* Si: silicon with 1 B and 3 N added, and 3 Si removed, structure 51a879: PBEsol energy from the start 0.97 eV
* HfO2: monoclinic HfO2 with 2 F and 1 N added, and 2 O removed, in charge state −1, structure 49d3ea: PBEsol energy from the start -0.52 eV
* SiC: 4H-SiC with 1 O added, and 2 C and 1 Si removed, in charge state +2, structure 4a23ec: PBEsol energy from the start -2.98 eV
* GaN: GaN with 1 C and 3 F added, in charge state −1, structure c772b6: PBEsol energy from the start -0.25 eV
* SiO2: α-quartz with 1 C and 2 H added, in charge state +2, structure 60b75d: PBEsol energy from the start -4.28 eV
* Al2O3: α-Al2O3 with 1 C, 1 Mg and 2 H added, and 2 Al removed, in charge state +2, structure e4a718: PBEsol energy from the start -0.21 eV
* Ru: the Ru(0001) surface with 1 Cl, 1 O and 2 H added, structure 914c99: DFT (r2SCAN) energy from the start -0.31 eV